Calculated properties

We ran DFT (PBEsol) on BaCdSi (space group P-6m2) and found that its ΔEf is -0.36 eV atom⁻¹.
We ran DFT (r2SCAN) on Na₂CrSe₂ (space group C2/m, No. 12) and found that its ΔEf is -1.01 eV atom⁻¹.
When Hf9Pd10 (space group P4/mmm) is calculated with DFT (r2SCAN), the ΔEf is -0.49 eV atom⁻¹.
When Ca3Y4Te9 (space group R-3m) is calculated with DFT (r2SCAN), the ΔEf is -1.74 eV atom⁻¹.
When BaSr₂RhO₅ (space group Immm, No. 71) is calculated with DFT (r2SCAN), the ΔEf is -2.38 eV atom⁻¹.
We ran DFT (r2SCAN) on chalcopyrite CdSiAs₂ (space group I4̄2d, No. 122) and found that its ΔEf is -0.20 eV atom⁻¹. In the lab, it shows a formation enthalpy of -74.5 kJ/mol.
We ran r2SCAN+rVV10 on Rb2Pt3O8 (space group R-3m) and found that its ΔEf is -0.90 eV atom⁻¹.
We ran DFT (r2SCAN) on TiNbMo (space group P4/nmm) and found that its ΔEf is -0.07 eV atom⁻¹.
We ran r2SCAN+rVV10 on B6As3S (space group P-3m1) and found that its ΔEf is -0.13 eV atom⁻¹.
We ran DFT (r2SCAN) on Rh₂PbBi₃ (space group Pm, No. 6) and found that its ΔEf is -0.17 eV atom⁻¹.
When chalcopyrite CdGeP₂ is calculated with HSEsol, the ΔEf is -0.15 eV atom⁻¹. Experimentally, it has a formation enthalpy of -97.2 kJ/mol, or -0.252 eV/atom.
We ran r2SCAN+rVV10 on K₈Li₈Cd₃S₁₁ (space group R3m, No. 160) and found that its ΔEf is -1.30 eV atom⁻¹.
We ran hybrid DFT (HSE06) on Ba2AuBi (space group Fm-3m) and found that its ΔEf is -0.97 eV atom⁻¹.
We ran r2SCAN+rVV10 on GeBr (space group P3̄m1, No. 164) and found that its ΔEf is -0.40 eV atom⁻¹.
We ran DFT (PBE) on In₂VI₄ (space group Pbam, No. 55) and found that its ΔEf is -0.45 eV atom⁻¹.
We ran r2SCAN+U on ScCrVO₇ (space group R3, No. 146) and found that its ΔEf is -2.46 eV atom⁻¹.